| Formula | Space group | System | Method | Remark | Result |
|---|---|---|---|---|---|
| LaCoGe | P4/nmm | - | DFT (PBEsol) | - | calculated bandgap energy 0.00 eV |
| CuLa$_2$O$_6$Pd | R$\bar{3}$, #148 | +3% biaxial (0001) strain at constant perpendicular cell length | MACE-MPA-0 (machine-learned potential) | - | strain energy per atom 23.34 meV per atom; average of the two in-plane principal stresses (tension taken as positive) 9.350 GPa |
| CuGaHg$_2$Te$_4$ | I$\bar{4}$2m, #121 | - | PET-OMat-S (machine-learned potential) | - | formation energy from the elements -0.21 eV/atom |
| AsMnPd$_5$ | P4/mmm, #123 | ↑↑ spin arrangement | WC | - | magnetic moment 0.63 Bohr magnetons per atom |
| Co$_2$CuFe$_2$Ga$_2$Ni | P$\bar{4}$m2, #115 | - | DFT (PBEsol) | - | incompressibility 189 GPa |
| C$_3$Cr$_2$Hf$_2$ | R3m, #160 | (10$\bar{1}$0) in-plane biaxial strain of +1% | r2SCAN meta-GGA | doubtful: the average over energy may be far from the value at the Fermi level itself, and can even change the other way | N(E) within ~0.2 eV of E$_F$ 0.251 states/eV per atom |
| Mg$_4$Se$_5$TeZn$_2$ | P3m1, #156 | - | BEEF-vdW | - | mean atomic volume 27.3 Å^3/atom |
| CCrN$_2$V$_2$ | Fmmm, #69 | (001) in-plane biaxial strain of -1% | BEEF-vdW | - | magnetic moment 0.00 Bohr magnetons per atom |
| C$_{18}$Cl$_{12}$ | C2/c, #15 | - | MGGAC | - | calculated E$_g$ (direct) 2.337 eV |
| AgGaGeSe$_4$ | I$\bar{4}$, #82 | - | DFT (PBEsol) | - | Debye temperature Θ$_D$ from the average sound velocity 217.1 K |
| AuCuNi$_2$Sn$_4$ | P$\bar{3}$m1, #164 | - | HSE06 hybrid DFT | without LO-TO splitting | ω$_{max}$(Γ) 224 cm⁻¹ |
| CoPrSi | P4/nmm, #129 | - | r2SCAN meta-GGA | - | calculated bandgap energy 0.00 eV |